antipolar Pbca HfO<sub>2</sub> (100) slab in vacuum (6 cation layers), indexed on a 10.0 × 5.2 × 5.0 Å cell, with 2 NH3 taken up on each face per 26 Å² cell
functional: r²SCAN+rVV10
remark: not checked against measurements; the bare film is only metastable
integral adsorption energy per NH<sub>3</sub>, starting from the uncovered film (negative for exothermic uptake): -1.488 eV